Within r2SCAN+SOC, a neutral C interstitial in Zr2Al in I4/mcm (24-atom cell) is found to have an electronic DOS in a window of about ±0.4 eV centered on the Fermi energy of 0.876 states/eV per atom.